crystal  symmetry  system  theory  remark  result
hexagonal La2O3  P-3m1, No. 164  point defect O_i, M_tot = 1 μ_B at q = -1, M_tot = 0 μ_B at q = -2  HISS  one charge is never the lowest (negative U); such values missed their lab check  emission FWHM at 0 K for electron capture in charge state -1 0.52 eV
α-cristobalite SiO2(101) surface with 4.9 single silanol groups per nm²  -  band of the O-H stretch of weakly hydrogen-bonded OH bonded to Si and Sn (one mode per cell) at the reacting site after the step Sn-O-H* + HfCl4 → Sn-O-HfCl3* + HCl (earlier: SnCl4 binds at O-H and loses Cl as HCl, then H2O replaces the grafted group's Cl with OH, releasing HCl (three times)), slab model with a cell area of 1.6 nm²  r2SCAN+rVV10  such values missed their lab check in r2SCAN+rVV10; the product may have lower forms  harmonic vibrational frequency 3501 cm^-1; harmonic frequency with H replaced by D 2550 cm^-1
MgZnO2 (Pmc21) with Al on 3.12% of the Mg sites (6.6×10²⁰ cm⁻³)  -  ordered alloy, periodic array of neutral dopants, at the undoped r2SCAN lattice, no spin-orbit coupling  LAK on r2SCAN geometries  not checked against measurements  number of conduction electrons per impurity atom 1
NH3(ads) → NH2(ads) + H(ads) on Mo(321) at a NH precoverage of 14.4 nm⁻²  -  periodic surface cell of 1.11 square nanometres  r2SCAN+rVV10//rev-vdW-DF2  the same calculation in rev-vdW-DF2 missed its lab check on clean surfaces' barriers; the search may have missed a lower arrangement of the layer; any barrier to entering the layer is left out  transition-state energy referenced to the vapor-phase reactant -0.38 eV
RhAl  Pm-3m  Zn migration by the vacancy mechanism, on Rh's site, paired with a vacancy of Rh  RPBE on r2SCAN geometries  the same calculation in r2SCAN missed its lab check; an upper bound  activation energy of diffusion at a fixed vacancy concentration 3.03 eV
theta-Al2O3  C2/m  Mg on Al's site next to Mg on Al's site, charge 0, spin 1, on the Al site with 6 O at a mean 1.93 Å and the Al site with 6 O at a mean 1.93 Å, about Ci symmetry, nucleus: O with 3 Al at 1.77 to 1.88 Å, 2.61 Å from the atom with the most spin, mean of 2 alike  DD-PBE0 on HSE06 geometries  -  ¹⁷O hyperfine coupling (A_xx + A_yy + A_zz)/3 -6.00 MHz; ¹⁷O dipolar hyperfine coupling T (A∥ = a_iso + 2T) -4.16 MHz; C_Q(¹⁷O) 3.98 MHz; net spin within the atom's Voronoi cell 0.044 electrons
amorphous oxide of Ga and Zn in the atomic ratio 1:5  -  O atom (bonded to 1 Ga and 3 Zn; 3.32 Å from the defect) at interstitial H (charge +1; as a hydroxyl; nearest metals Zn at 2.5 Å, Zn at 2.5 Å, Ga at 2.7 Å, Zn at 2.9 Å and Zn at 3.3 Å)  DFT (r2SCAN)  such values missed their lab check; a learned potential made the glass; the sign means little, as η is near 1  C_Q(¹⁷O) -2.63 MHz; quadrupole asymmetry parameter η 0.94
hexagonal Ta5N6  P63/mcm, No. 193  V_N–O complex  RPBE on rescaled r2SCAN geometries  not checked against measurements; the real crystal is probably full of vacancies, unlike this ideal one  log₁₀ c_v for 50% O trapping at 100 °C (c_v in vacancies per host atom) -58.4; log₁₀ c_v for 50% O trapping at 400 °C (c_v in vacancies per host atom) -32.6; log₁₀ c_v for 50% O trapping at 800 °C (c_v in vacancies per host atom) -20.7